r²SCAN+U predicts that Ca2BiMnO6 (space group Cmc2_1) has a formation energy from the elements of -2.29 eV atom⁻¹.
r²SCAN+U predicts that Cr2O(PO4) (space group C2/c) has a one-dimensional rms displacement of Cr atoms at 0 K of 0.040 Å, a one-dimensional rms displacement of P atoms at 0 K of 0.037 Å and a one-dimensional rms displacement of O atoms at 0 K of 0.057 Å.
PBEsol+U predicts that Eu2MnSi2O7 (space group P-421m) has a strongest infrared line wavenumber of 881 cm^-1, an integrated molar absorption coefficient of the strongest IR band of 1456 km/mol, a summed IR intensity ΣI_IR of 6970 km/mol and a highest polar LO phonon frequency of 1036 cm^-1.
r2SCAN predicts that Ti4GeSi7 (space group P-1) has a phonon free energy at 50 K of 52 meV per atom, a phonon free energy at 100 K of 51 meV per atom, a phonon free energy at 200 K of 42 meV per atom, a phonon free energy at 298 K of 25 meV per atom, a phonon free energy at 600 K of -68 meV per atom and a phonon free energy at 1000 K of -248 meV per atom.
HSE06 + spin-orbit coupling gives holes in AgCuIn2S4 (space group I-42m) a Seebeck coefficient α for a doping density of 1e+18/cm³ at 600 K of 669 μV/K, a Seebeck coefficient α for a doping density of 1e+19/cm³ at 600 K of 471 μV/K, a Seebeck coefficient α for a doping density of 1e+20/cm³ at 600 K of 280 μV/K and a Seebeck coefficient α for a doping density of 1e+21/cm³ at 600 K of 123 μV/K.
r²SCAN + spin-orbit coupling gives holes in MgTa2N4 (space group Cmcm) (remark: The undoped crystal's own electrons and holes change the coefficient by 10 μV/K or more up to 10¹⁸ per cm³ at 900 K, and the second set's often at heavier doping and lower temperature too. Those values hang on the gap, and on giving electrons and holes the same relaxation time. r2SCAN usually makes a gap too narrow. HSE06 gives these bands a gap of 1.29 eV) a Seebeck coefficient α for a doping density of 1e+18/cm³ at 600 K of 514 μV/K, a Seebeck coefficient α for a doping density of 1e+19/cm³ at 600 K of 323 μV/K, a Seebeck coefficient α for a doping density of 1e+20/cm³ at 600 K of 170 μV/K and a Seebeck coefficient α for a doping density of 1e+21/cm³ at 600 K of 108 μV/K.
r²SCAN+rVV10 predicts that MgZnTe2 (space group P-4m2) has a formation energy from the elements of -0.76 eV atom⁻¹.
r2SCAN gives L12 TiRh3 (absolute temperature 300 K) a 50% thermal conductivity accumulation frequency of 133 cm^-1 and a 90% thermal conductivity accumulation frequency of 184 cm^-1.
HSE06 predicts that orthorhombic CsAlH4 has an ε∞ of 2.48, a refractive index of 1.58, an optical anisotropy Δn of 0.004, a sub-bandgap reflectance of 0.050 and an electronic dipole polarizability of 9.34 Å³ per formula unit.
r²SCAN+rVV10 gives RbGd2CuSe4 (space group Cmcm) (absolute temperature 300 K) a phonon thermal conductivity of 2.2 W/m-K, a monoisotopic lattice thermal conductivity of 2.3 W/m-K, a phonon thermal conductivity for a grain size of 100 nm of 1.6 W/m-K, a thermal diffusivity due to phonons of 1.5 mm²/s, an isochoric volumetric heat capacity of 1.52 MJ/(m³ K) and a heat-capacity-weighted mean anharmonic linewidth relative to frequency (%) of 1.9.
r2SCAN predicts that Ti3Pt4Bi2Sb2 (space group I-42m) has a strongest infrared line wavenumber of 228 cm^-1, an integrated molar absorption coefficient of the strongest IR band of 757 km/mol, a summed IR intensity ΣI_IR of 2205 km/mol and a highest polar LO phonon frequency of 264 cm^-1.
PBEsol predicts that hexagonal Sc3In (space group P63/mmc) has a resistivity ρa at room temperature of 45 μΩ·cm and a ρ (I ∥ c) at room temperature of 56 μΩ·cm.